Computed values

Q: What does MACE-MPA-0 (machine-learned potential) give for TiW3 (space group Fm-3m)?
A: The energy of mixing from W and Ti in the Im-3m structure is -91.88 meV/atom.

Task: estimate the GGA-PBEsol result for the M'-type LuTaO4(010) surface (5.4 Å film).
Answer: calculated band gap 4.60 eV

Q: What does AM05 give for the rhombohedral ordered CdS0.8Se0.2(11-20) surface (space group R3m) (8.3 Å film)?
A: The electron affinity is 3.96 eV.

Task: estimate the LDA result for the rhombohedral ordered Si0.5Ge0.25Sn0.25(11-20) surface (space group R3m) (6.1 Å film, hydrogen-capped).
Answer: electron affinity 3.30 eV

Task: estimate the GGA-PBE result for trigonal SnSi5C6 (space group P31m).
Answer: volume 11.4 Å³ per atom

Task: estimate the PET-OMAD-S (machine-learned potential) result for the monoclinic PdPtTe2(001) surface (space group C2/m) (20.3 Å film).
Answer: surface energy 0.89 J/m²

Q: What does PBE+D4 give for the (0001) surface of hexagonal La2O3 (space group P-3m1) (12.4 Å film)?
A: The electron affinity is 1.53 eV.
In experiments on La2O3 (P-3m1), the electron affinity is 1.9 eV.

Task: estimate the GGA-PBE result for Ti2GaAs3 (space group P-6m2).
Answer: lattice constant a 3.612 Å, lattice constant c 10.40 Å, density 5.515 g/cm³, mean distance to the nearest neighbour 2.645 Å and shortest distance between two atoms 2.571 Å

Task: estimate the PET-OMat-S+D3(BJ) (machine-learned potential) result for trigonal ordered Hf0.25Zr0.75Se2 (space group P-3m1).
Answer: elastic constant C44 18.85 GPa, energy of mixing from HfSe2 and ZrSe2 in the P-3m1 structure 0.433 meV/atom and Poisson's ratio (Hill average) 0.214

Q: What does GGA-PBEsol give for rhombohedral Sc2GaAlO6 (space group R3)?
A: The energy of mixing from Ga3AlO6 and Sc3AlO6 in the R3 structure is 8.890 meV/atom.

Task: estimate the PW91 result for a (110)-oriented slab of AlRu (about 8 Å thick, with Ga for the outermost Al).
Answer: work function 4.69 eV

Q: What does r²SCAN give for orthorhombic IrNiSi2 (space group Pmc21)?
A: The energy of formation is -0.61 eV per atom.

Task: estimate the r²SCAN result for the orthorhombic LaPt2GeSi(010) surface (space group Pmm2) (6.5 Å film).
Answer: density of states within about 0.2 eV of the Fermi level 0.594 states/eV per atom

Q: What does r2SCAN+rVV10 give for orthorhombic YRe2GeC (space group Cmcm)?
A: The density of states within about 0.4 eV of the Fermi level is 0.516 states/eV per atom.

Q: What does GGA-PBE give for the (010) surface of monoclinic Ga2S3 (space group Cc) (13.1 Å film)?
A: The ionization potential is 6.17 eV.

Q: What does GGA-PBE give for a 2D sheet of PdNb2Se6?
A: The work function is 5.17 eV.

Q: What does vdW-DF-cx give for the tetragonal rutile SnO2(001) surface (6.4 Å film) (remark: doubtful: it includes the strain energy of another functional's geometry)?
A: The surface energy is 1.97 J/m².

Q: What does MS2 give for tetragonal Pb2HfTiO6 (space group I4/m) (remark: doubtful)?
A: The hole mass (harmonic mean over directions) is 0.672 m_e.

Q: What does GGA-PBEsol give for the (010) surface of TiB (space group Pnma) (6.1 Å film)?
A: The work function is 3.93 eV.

Task: estimate the PBEsol+D3(BJ) result for cubic ordered Zn0.25Cd0.75Te (space group P-43m).
Answer: volume 31.8 Å³ per atom

Q: What does MACE-MPA-0 (machine-learned potential) give for the (001) surface of NaMgAs (space group P4/nmm) (21.6 Å film)?
A: The surface energy is 0.27 J/m².

Task: estimate the PET-OMat-S (machine-learned potential) result for monoclinic Ag2InSn (space group P21/m) (remark: doubtful: it relaxed to a cell whose proportions differ from the given one's by over 8%).
Answer: shear modulus (Hill average) 8.35 GPa, Young's modulus (Hill average) 23.85 GPa, Poisson's ratio (Hill average) 0.427, longitudinal speed of sound in a polycrystal 2.793 km/s, transverse speed of sound in a polycrystal 0.995 km/s and elastic Debye temperature 119.9 K

Task: estimate the LAK result for trigonal Ba2TiNbS6 (space group P-3m1) (remark: doubtful: the average over energy may be far from the value at the Fermi level itself, and can even change the other way).
Answer: density of states within about 0.4 eV of the Fermi level 0.107 states/eV per atom

Task: estimate the GGA-PBEsol result for a (100)-oriented slab of PdAg3 (about 10 Å thick, with Cd for the outermost Pd).
Answer: calculated band gap 0.00 eV